Within HSE, a phosphorus dopant on a sulfur site (P_{S}) (6-fold site) in AgBi2S3F [P2_1/m] (site fraction 1/12) (remark: doubtful: it includes the strain energy of another functional's geometry) is found to have a substitution energy of 1.87 eV.
Ge2Sb4S3Te5 [Cm] was studied in r2SCAN+rVV10, where its a-axis length equals 7.121 Å, its b-axis lattice constant equals 4.112 Å and its c equals 26.80 Å.
A platinum dopant on a titanium site (Pt_{Ti}) (8-fold site) in titanium germanide Ti5Ge3 [P6_3/mcm] (site fraction 1/20) was studied in rev-vdW-DF2, where its density of electronic states g(E) within roughly 0.4 eV on either side of the Fermi level equals 0.825 states/eV per atom.
Within GGA-PBEsol, a tantalum dopant on a palladium site (Ta_{Pd}) in palladium diselenide (PdSe2) [Pa-3] (site fraction 1/8) (remark: doubtful) is found to have a substitution energy of -0.37 eV.
Within HISS, a (100)-oriented intermetallic Ca6GaAl surface [I4/mmm] (film thickness 10.5 Å) is found to have a density of electronic states g(E) within roughly 0.2 eV on either side of the Fermi level of 0.605 states/eV per atom.
Within HSE, a neutral strontium antisite on the barium site (Sr_{Ba}) in intermetallic BaSr2Mg [C2/m] (relative to the pure elements, supercell of 32 atoms) (remark: doubtful: it includes the strain energy of another functional's geometry) is found to have an E_f of 0.10 eV.
a (110)-oriented intermetallic Y5PdIn4 surface [P4/mmm] (film thickness 7.4 Å) was studied in r²SCAN, where its mean NN distance equals 3.155 Å, its film thickness measured between the outermost atomic centers equals 5.179 Å and its shortest interatomic distance equals 2.788 Å.
a (10-10)-oriented intermetallic Fe2PtNi surface [R-3m] (film thickness 5.3 Å) was studied in EAM (force field), where its E_surf equals 2.30 J/m².
A cesium dopant on a rubidium site (Cs_{Rb}) in rubidium beryllium fluoride RbBe2F5 [C2] (25% Cs substitution) was studied in HSE, where its a-axis length equals 8.235 Å, its b-axis lattice constant equals 4.645 Å, its c equals 6.443 Å, its avg. dopant–NN distance (6 neighbors) equals 3.088 Å and its relative variation of the volume per atom equals 2.806 %.
Within MVS, the potassium indium gallium telluride K2InGaTe4 [I-4] is found to have a reciprocal of the direction-averaged inverse hole effective mass of 0.606 m₀.
Within DFT-LDA, the strontium indium gallium oxide Sr2InGa3O8 [R-3m] (remark: doubtful: it includes the strain energy of another functional's geometry) is found to have a formation energy referenced to the Fd-3m phases of SrIn2O4 and SrGa2O4 of 2.450 meV/atom.
The (110) surface of Co4Ga3Ge [P4/mmm] (8.0 Å film) was studied in GGA-PBEsol, where its work function φ equals 4.86 eV.